Compound  Case  Theory  Remark  Result
otherwise clean (10-10)-oriented InN surface  reaction NH3(g) + C2H5* → NH2* + C2H6(g) (exchange with a surface group; the molecule's H atom bonds to the surface group's C atom, and the rest of the molecule stays on the surface) at a surface In atom, a neighbouring N bears H, 1.61 nm² cell  r²SCAN+rVV10  not checked against measurements; includes a rearrangement after desorption  desorption energy of the gaseous product -0.28 eV
hydroxylated α-cristobalite SiO2(101) surface with a single-silanol density of 4.9 OH/nm²  etch step (*O)3Si(OH) + HF(g) + NH3(g) → (*O)2SiF(OH) + *OH + NH3(g) (HF breaking the Si-O back bond, with NH3 as the proton's relay), 1.63 nm² cell  HSE06-D3(BJ)//r²SCAN+rVV10  not checked against measurements; a better way to the gas may need less; the product is barely a minimum  desorption energy of the gaseous product 0.60 eV
Si(111), with one OH on each top Si atom  etch step (*Si)3Si(OH) + H2O(g) + H2O(g) → (*Si)2Si(OH)2 + *SiH + H2O(g) (H2O breaking the Si-Si back bond, with a second H2O as the proton's relay), 1.15 nm² cell  HSE06-D3(BJ)//r²SCAN+rVV10  not checked against measurements; a better way to the gas may need less  desorption energy of the gaseous product 0.76 eV
amorphous Si3N4 surface terminated with 4.3 NH2 and 4.3 NH per nm²  etch step (*N)3Si(OH) + H2O(g) + H2O(g) → (*N)2Si(OH)2 + *NH + H2O(g) (H2O breaking the Si-N back bond, with a second H2O as the proton's relay), at the Si that starts bonded to O at 1.65, N at 1.73, N at 1.78 and N at 1.79 Å, whose 1.78 Å bond breaks, 1.16 nm² cell  HSE06-D3(BJ)//r²SCAN+rVV10  not checked against measurements; a better way to the gas may need less; its edge-sharing tetrahedra may be unusually reactive; one patch of a glass that a learned potential made; one site of one small amorphous model; the surface is metastable, as it has a lower form  desorption energy of the gaseous product 0.48 eV
TiN(111) with a full monolayer of NH in the next-layer N positions  reaction N-H* + Ta(NMe2)5 → N-Ta(NMe2)4* + HNMe2 (first ligand exchange), 0.93 nm² cell  rev-vdW-DF2//r²SCAN+rVV10  not checked against measurements; includes a rearrangement after desorption  desorption energy of the gaseous product -0.88 eV
Ge(111), with one H on each top Ge atom  etch step (*Ge)SiI3 + I(g) → *Ge• + SiI4(g) (I• breaking the last Si-Ge back bond, from the Si side), 1.25 nm² cell  HSE06-D3(BJ)//r²SCAN+rVV10  not checked against measurements; its electronic state is in doubt  desorption energy of the gaseous product 0.74 eV
(110) surface of tantalum carrying 0.8 Br per nm² on the terrace  etch step *TaBr + *Br → TaBr2(g) (the Ta is an adatom, and takes Br from the terrace), 1.23 nm² cell  rev-vdW-DF2//r²SCAN+rVV10  not checked against measurements; the open-shell product is less sure  desorption energy of the gaseous product 5.98 eV
Rh(111) with 1.0 F per nm² on its terrace  etch step *RhF3 + *F → RhF4(g) (the Rh is an adatom, and takes F from the terrace), 0.99 nm² cell  RPBE//r²SCAN+rVV10  not checked against measurements; its electronic state is in doubt; r2SCAN+rVV10's magnetism here may be an artefact; the open-shell product is less sure  desorption energy of the gaseous product 2.25 eV; desorption energy of the gaseous product (from its lowest adsorbed form found) 2.42 eV